Computed values

Q: What does r²SCAN give for K substituting for Ba (site 1 of 2) in Ba3LaTe4 in Cmmm (1 in 12)?
A: The density of states within about 0.4 eV of the Fermi level is 0.388 states/eV per atom.

Task: estimate the r2SCAN+rVV10 result for an As dopant on a S site in FeLiCsS2 in Cmme, #67 (substituted fraction x = 1/12).
Answer: net spin moment of the cell 23 μB and largest spin moment on one atom 3.387 μB

Task: estimate the GGA-PBEsol result for the (11-20) BiMg2N surface in R-3m, #166 (9.9 Å thick).
Answer: work function 4.2 eV

Q: What does GGA-PBEsol give for the (100) ZnCdS2 surface in Pna2_1, #33 (10.2 Å thick)?
A: The ionization energy is 5.9 eV.

Task: estimate the r²SCAN result for Pt6Y2Si in C2/m, #12.
Answer: energy of formation -1.2 eV/atom

Q: What does r2SCAN+rVV10 give for the (10-10) GaMn3Hf2 surface in P6_3/mmc, #194 (12.7 Å thick) (remark: doubtful: it includes the strain energy of another functional's geometry)?
A: The surface energy is 1.8 J/m2.

Task: estimate the HSE result for YFrS2 in R-3m, #166.
Answer: elastic constant C44 23.55 GPa, Poisson's ratio (Hill average) 0.248, longitudinal speed of sound in a polycrystal 3.879 km/s, transverse speed of sound in a polycrystal 2.246 km/s and elastic Debye temperature 239.4 K

Task: estimate the GGA-PBEsol result for the (100) Ni2NdGe2 surface in I4/mmm, #139 (8.1 Å thick).
Answer: theoretical band gap 0.0 eV

Q: What does DFT-LDA give for Al5PSb4 in R3m, #160 (remark: doubtful: it includes the strain energy of another functional's geometry)?
A: The energy of formation is -0.2 eV/atom.

Q: What does BEEF-vdW give for Ga2Zn2AuMg11 in P1, #1 (pair arrangement: intermediate)?
A: The density of states within about 0.4 eV of the Fermi level is 0.374 states/eV per atom.

Task: estimate the HSE result for the (001) surface of Ag8Al in I4/mmm (8.1 Å film).
Answer: theoretical band gap 0.0 eV

Q: What does GGA-PBEsol give for a Ga dopant on a Fe site in FeCs3Br5 in I4/mcm, #140 (substituted fraction x = 1/4)?
A: The theoretical widest gap near the Fermi level is 1.716 eV and the theoretical gap between filled and empty levels is 0.000 eV.